1. an O vacancy in amorphous In-Zn oxide (In:Zn = 1:2), 156-atom sample no. 3: HSE06 (remark: a learned potential made the glass; not checked against measurements; the RPA puts such levels lower in energy) transition level below conduction band (+2/0, between each charge's most stable site) -0.30 eV
2. single N-for-O substitution in an amorphous oxide with cation composition In:Ga:Zn = 1:4:1, mean over sites: DD-PBE0 (remark: a learned potential made the glass; not checked against measurements, and a related check on crystals missed) transition level below conduction band (+1/-1) 1.55 eV, transition level above valence band (+1/-1) 2.56 eV